According to ωB97M-V/SMD//B3LYP-D4 with no outer waters, the [La(NH2OH)(OH)(H2O)6]2+ cation in aqueous media (square antiprismatic, singlet, ligand bound by 1 amine N, protonated at O on N; ligand, in any protonation state: hydroxylamine) has a ligand amine N–La Wiberg bond order of 0.25, a La–hydroxido Wiberg BO of 0.50, a smallest WBI between La and a coordinated water molecule of 0.24 and a largest La–water Wiberg bond order of 0.25.